DFT results

At the GGA-PBEsol level, Mg-Zr co-doped wurtzite AlN with 16.7% Mg and 16.7% Zr on the cation sites ((0001) thin film under +1% biaxial strain, one quasirandom Al32Mg8Zr8N48 supercell) (remark: not checked against measurements) shows a basal-plane static dielectric constant at fixed strain of 10.16 and a static dielectric constant along c at fixed strain of 14.56. At the optB88-vdW//r2SCAN+rVV10 level, the reaction O-H* + Hf(NMe2)4 → O-Hf(NMe2)3* + HNMe2 (Hf(NMe2)4 = tetrakis(dimethylamido)hafnium) at a full inhibitor layer of aniline (bound by aniline + OH* → C6H6N* + H2O; 4.3 per nm²) on a-InGaZnO4 slab with 6.9 surface OH per nm² (slab cell with a surface area of 1.16 nm²) (remark: not checked against measurements; a higher saddle may lie on the way; may be too low, as electrons probably enter the slab's coarsely sampled conduction band; one patch of a glass that a learned potential made; the slab has a lower form) shows a ΔE‡ relative to the separated reactants of 2.62 eV, a surface reaction barrier starting from the adsorbed state of 3.69 eV and a change in transition-state energy on inhibition, inhibited minus uninhibited, most favourable site on each surface of 4.62 eV. According to r2SCAN on HSE06 geometries, the Al_{Si}-C_{Si} associate in α-quartz silicon(IV) oxide [P3221] (charge +1, spin 1, about C1 symmetry, nucleus: C with 3 O at 1.25 to 1.29 Å, part of the defect, 2.52 Å from the atom with the most spin) (remark: in a test radical the isotropic part was over 25% off the all-electron value) has a ¹³C isotropic hyperfine parameter a_iso of -0.23 MHz and a ¹³C anisotropic hyperfine parameter b (A∥ = a + 2b) of 0.44 MHz. According to PBEsol on r2SCAN+rVV10 geometries, a shorted FeCAP made of (001)-oriented Pca21 Hf0.5Zr0.5O2 and W(110) electrodes (8 cation planes thick, ordered alloy, bcc W strained to fit the film, abrupt single-domain model, polarization counted from cubic fluorite, with 1/6 O removed for each outermost cation at its top interface, at the top electrode) (remark: the same calculation in r2SCAN+rVV10 missed its lab check; includes any change in the interface's bonding) has an electron barrier change ΔΦn upon polarization switching (away from the electrode minus toward it) of -0.15 eV. At the a mean-field microkinetic model on rev-vdW-DF2 (worse than guessing on published processes) level, thermal ALD of Ru on Ru(0001) from Ru(CO)5, then O3, then H2 (doses: 10 Pa for 2 s then 100 Pa for 10 s then 100 Pa for 10 s, with 5 s purges) (remark: this model missed its lab check; the model has no sink for the precursor's carbon, so any that stays limits growth; unlimited, CVD-like growth from an endless supply of gas, with solid C favoured) shows a net Ru deposition per ALD cycle at 300 °C of 130000 atoms/nm² and a net Ru deposition per ALD cycle at 400 °C of 130000 atoms/nm². According to r2SCAN on r2SCAN+rVV10 geometries, reacted SiHCl3 (split into Cl2Si (on Ir), H (on Ir) and Cl (on Ir)) on clean Ir(111) (at a coverage of 0.98/nm²) (remark: other products may be lower) has a work function of the adsorbate-covered surface of 5.24 eV. At the rev-vdW-DF2//r2SCAN+rVV10 level, the etch step *TiF + *F → TiF2(g) (the Ti is an adatom, and takes F from the terrace) on Ti(0001) with a terrace F coverage of 7.6 nm⁻² (A = 1.19 nm² per surface cell) (remark: not checked against measurements; its electronic state is in doubt; r2SCAN+rVV10's magnetism here may be an artefact; the initial surface has a lower form) shows a ΔE‡ of 0.44 eV. At the RPA+rSE@PBEsol//r2SCAN+rVV10 level, HCl on (111)-oriented diamond with a single hydrogen atom bonded to every surface carbon (1.14 intact molecules per nm²) (remark: not checked against measurements) shows an E_ads (negative for stable adsorption) of -0.12 eV. According to DD-PBE0 on r2SCAN+rVV10 geometries, perovskite SrTiO3 with 1 Zn for Ti and 2 Nb for Ti in 8 formula units (lowest arrangement found, stress-free, space group P1) (remark: not checked against measurements; functionals give different space groups) has a computed Eg of 3.05 eV. According to ωB97M-V/SMD//B3LYP-D4, Si nitride Si-N scission by HF (Si(OH)3-NHSiF3 cluster, aqueous phase) (associative pathway, 3 additional explicit waters, etchant concentration 1 mol/L) (remark: this method missed its lab check; the change with temperature is unreliable; ωB97M-V's Si-N barriers are far below those from measured etch rates) has a Gibbs energy of activation at 80 °C taken as the largest increase from the reactants or any preceding minimum of 68.1 kJ/mol and a log10 of the pseudo-first-order Eyring rate constant per bond in s⁻¹ at 80 °C and 1 mol/L etchant of 2.8. At the r2SCAN+rVV10 level, P21/c monoclinic HfO2 with 12.5% Gd and 6.25% Ti cation-site substitution and 3.12% compensating O-site vacancies (no applied stress, one SQS realization with cell contents Hf26Gd4Ti2O62) (remark: not checked against measurements) shows a bulk modulus (Voigt–Reuss–Hill average) of 158 GPa and a Hill average of the shear modulus, μH of 89 GPa. According to r2SCAN+rVV10, the etch step (*Ge)(*GeH)2GeH + H2O(g) → (*GeH)2GeH(OH) + *GeH (H2O breaking the Ge-Ge back bond) on Ge(110), with one H on each top Ge atom (1.36 nm² cell) has a change Δp in the outward component of the cell's electric dipole moment from the starting surface to the final state with products adsorbed of -0.06 e Å. According to HSE06 (partly with r2SCAN force constants) + T-matrix and Boltzmann transport, Zr_{Si} in Si (elemental silicon) (1 x 10^20 uncharged defects per cm³, zirconium relaxed away from the ideal site) (remark: the same calculation in r2SCAN missed its lab check; from a small supercell, whose images affect the defect strongly) has a κph at T = 200 K of 91.3 W/mK, a κph at T = 400 K of 51.6 W/mK and a κph at T = 600 K of 37.7 W/mK. According to GGA-PBEsol, amorphous solid RuSi (melt-quench model) (remark: a learned potential made the glass) has an electronic DOS N(εF) per atom of 0.44 states/(eV atom) and an energy above the Pm-3m crystal of 0.275 eV/atom. According to r²SCAN, a doubly H-occupied O vacancy in amorphous indium gallium oxide (In/Ga = 1/5) (averaged across sites) (remark: a learned potential made the glass; not checked against measurements) has an Ea,min of a single metal-to-metal H hop, q = 0 of 0.99 eV, a smallest single-jump barrier from two H on metal atoms to one on a metal and one in an OH group in the 0 charge state of 1.20 eV and a lowest single-hop energy barrier to association of two cation-bound H atoms into H2 at net charge 0 of 1.45 eV. According to ωB97M-V/SMD//B3LYP-D4, the aqueous cleavage of the Si-O bond of Si(CH(CH3)2)(OH)2-OSiH3 (a cluster model of a low-k film or a silane's monolayer) by HF (associative pathway, 3 additional explicit waters, etchant concentration 1 mol/L) (remark: this method missed its lab check) has a ΔE_elec of the reactant complex vs. separated reactants of -36.9 kJ/mol, an electronic energy of TS1 (Si–F bond formation and H transfer) relative to the separated reactants of 1.2 kJ/mol, an electronic energy change from the separated reactants to the first intermediate (adduct) of -9.3 kJ/mol, an Eel(TS2, H transfer) − Eel(separated reactants) of -8.2 kJ/mol, a ΔEel(separated reactants → adduct IM2) of -18.8 kJ/mol and an electronic energy of the silicon–oxygen bond cleavage transition state (TS3) referenced to the infinitely separated reactants of -14.8 kJ/mol. According to rev-vdW-DF2//r2SCAN+rVV10, the reaction [C6H5N]H* + Mo(NMe2)4 → [C6H5N]Mo(NMe2)3* + HNMe2 (Mo(NMe2)4 = tetrakis(dimethylamido)molybdenum) at a full inhibitor layer of aniline (bound by aniline → C6H6N* + ½ H2; 2.6 per nm²), less one molecule per cell, on bare Mo(110) (1.54 nm² cell) (remark: not checked against measurements; an unconfirmed saddle; its electronic state is in doubt) has a surface reaction barrier starting from the adsorbed state of 0.31 eV. At the r²SCAN level, heavily fluorine-doped ZnO (P63mc, 2.78% of the oxygen replaced, 1.2×10²¹ dopant atoms/cm³) (neutral dopants on a regular lattice, r2SCAN cell of the dopant-free crystal, SOC off) (remark: not checked against measurements) shows an electron–dopant coupling strength (RMS matrix element × cell volume, Δk = 0.60 Å⁻¹, 1.05 eV from the CB edge) of 29 eV Å³. At the HSE level, S_W point defect in 1L Janus WSSe (2H), free-standing (remark: such sites, shapes and spins missed their lab check) shows a total spin moment, charge state +1 of 1 μ_B, a total spin moment, charge state 0 of 0.0 μ_B, a total spin moment, charge state -1 of 1 μ_B and a total spin moment, charge state -2 of 0.0 μ_B. At the r²SCAN level, Au_{In} in bixbyite indium sesquioxide [Ia-3] (S6 site of the In sublattice, net charge +2) shows an off-center displacement of Au of 0.00 Å. According to rev-vdW-DF2, an adlayer of EtCp on Ni(111) (0.85 nm² cell) has a surface work function at 1.2 adsorbates/nm² of 4.15 eV, a mean Bader charge per adsorbate at 1.2 per nm² of -0.30 e, a surface work function at 2.4 adsorbates/nm² of 3.65 eV, a mean Bader charge per adsorbate at 2.4 per nm² of -0.41 e, a surface work function at 3.5 adsorbates/nm² of 3.50 eV and a mean Bader charge per adsorbate at 3.5 per nm² of -0.45 e. According to ωB97X-D3(BJ), gaseous SiF2(SMe)⁻ (singlet, anion of: difluoro(methanethiolato)silicon) has a Hirshfeld partial charge on silicon of -0.06 e, a Hirshfeld net atomic charge on each fluorine of -0.29 e and a Hirshfeld charge on the methanethiolato ligand of -0.37 e. At the GGA-PBEsol level, Cr_{Al} in RuAl (ruthenium monoaluminide) [Pm-3m] (remark: not checked against measurements; it's magnetic in only some functionals) shows a defect formation energy relative to the lowest-energy Cr site at the Ru-rich limit where a native defect becomes spontaneous of 0.00 eV, a defect formation energy relative to the lowest-energy Cr site at the Al-rich limit where a native defect becomes spontaneous of 0.24 eV and a formation energy above that of the most favorable Cr site, for chemical potentials at the middle of their allowed range of 0.00 eV. According to GGA-PBEsol, a (111) superlattice composed of the perovskites SrTiO3 and LaScO3 (alternating layers 3 and 1 cation planes thick, mechanically free) (remark: not checked against measurements) has a total energy minus the combined energy of 0.75 SrTiO3 and 0.25 LaScO3, each in the perovskite structure of 22.8 meV per formula unit.